{"formula": "amorphous SiO2 with 4.1 OH per nm²", "case": "reaction Ru(chd)(CO)3 → Ru(chd)(CO)2* + CO (Ru(chd)(CO)3 = tricarbonyl(1,3-cyclohexadiene)ruthenium) at a full inhibitor layer of bis(dimethylamino)dimethylsilane (bound by SiMe2(NMe2)2 + H* → SiC4H12N* + C2H7N; 2.1 per nm²), 1.45 nm² cell", "xc": "HSE06-D3(BJ)//r2SCAN+rVV10", "remark": "not checked against measurements; one patch of a glass that a learned potential made; the slab has a lower form", "ΔETS (vs. separated reactants) [eV]": 1.61, "activation energy from the adsorbed state [eV]": 2.40, "ΔETS = ETS(with inhibitor) − ETS(without inhibitor), best site on each surface [eV]": 0.82, "ΔE, separated reactants → adsorbed products [eV]": 1.22, "energy of the separated products relative to the separated reactants [eV]": 1.25}